When the Al(CH₃)₂ClI* → Al(CH₃)₂Cl* + I* step on Al-terminated D0₂₃-ZrAl₃(110) is calculated with rev-vdW-DF2 (remark: the saddle is mainly another motion than the bond's breaking), the Al-I separation at the saddle point for the dissociating bond is 3.54 angstrom, the magnitude of the TS imaginary frequency with the slab atoms held fixed is 31 1/cm, the transition-state net Bader charge of the adsorbate is -0.91 e and the ΔZPE‡ (forward) is -0.01 eV.